First-principles data

SevenNet-l3i5 (machine-learned potential) predicts that hexagonal Nb3Cr (P63/mmc) has a softest optical mode frequency at q = 0 (negative if unstable) of 36.90 cm-1.
HSE06 predicts that monoclinic Zn6Te5Se (C2/m) has a calculated Eg of 0.00 eV.
rVV10 gives cubic KrF2 (krypton difluoride) (Fm-3m) an atomic volume of 18.6 Å3/atom.
HSE06 predicts that tetragonal CsRb2AsO4 (I-42m) (using the CsK2AsO4 cell parameters) has a calculated lowest direct band-gap energy E_dir of 5.356 eV.